Calculated properties

| Crystal | Symmetry | Method | Magnetic moment per atom [Bohr magnetons per atom] |
|---|---|---|---|
| tetragonal Ag₂BiCuSe₄ | I-42m | r²SCAN+rVV10 | 0.00 |